Simulation summary

MgNiRuGa (space group Pmmm) by r2SCAN meta-GGA → shear modulus 87.7 GPa, Young's modulus 222 GPa, Poisson ratio 0.27, density 7.91 g/cm³, hydrostatic bulk modulus 158 GPa, universal anisotropy index 0.35